| Crystal | Symmetry | System | Functional | Remark | Result |
|---|---|---|---|---|---|
| HgNO2 | P21/c | pressure: 3 GPa | DD-RSH-CAM+SOC | - | calculated lowest direct band-gap energy E_dir 3.282 eV |
| Sn3GeS2Se6 | P3m1 | +2.4% uniaxial strain parallel to [1-100] | optB88-vdW | without LO-TO splitting | highest-frequency Γ mode without LO–TO splitting 292 1/cm |
| Li2MgBr4 | Cmmm | - | r2SCAN | - | calculated lowest direct band-gap energy E_dir 5.414 eV |
| TaPd6Zn | P4/mmm | - | MS-B86bl | - | electronic density of states near the Fermi level (within about 0.2 eV) 0.465 states/eV per atom |
| ZrPd2In | P63/mmc | - | optB88-vdW | - | electronic density of states near the Fermi level (within about 0.2 eV) 0.659 states/eV per atom |
| La4SnP | P4/mmm | - | HSE06 | - | electronic density of states near the Fermi level (within about 0.2 eV) 0.626 states/eV per atom |
| InGaSe2I2 | Cm | (010) plane strained biaxially by +0.75% | PET-OMat-S+D3(BJ) (machine-learned potential) | without LO-TO splitting | highest-frequency Γ mode without LO–TO splitting 251 1/cm |
| K3ScCl6 | R-3 | - | revM11 | - | calculated band gap E_g 10.92 eV |
| Hg2Zn4S3Se3 | P3m1 | -1% uniaxial strain parallel to [0001] | Stillinger-Weber (force field) | without LO-TO splitting | highest-frequency Γ mode without LO–TO splitting 451 1/cm |
| Cs2Al2As2S | C2/m | pressure: 2 GPa | r2SCAN | - | volume per atom 27.9 Å^3/atom |
| MnPd3 | R-3m | - | LDA | - | net magnetic moment μ 1.08 μ_B/atom |
| Ba2InO3Cl | P4/nmm | - | LDA | - | calculated band gap E_g 1.96 eV |
| Y2Pd2Ge | Immm | - | PBEsol | - | calculated band gap E_g 0.00 eV |
| In4AlPAs4 | Imm2 | under uniaxial strain of +3% in the [100] direction, other dimensions fixed | PET-OMAD-S (machine-learned potential) | - | min. optical phonon freq. at Γ (imag. as negative) 44.35 1/cm |
| GaAl3 | C2/m | - | HSE06 | - | formation energy per atom 0.03 eV/atom |
| Sn2TeS2 | C2/m | - | LDA | - | volume per atom 24.8 Å^3/atom |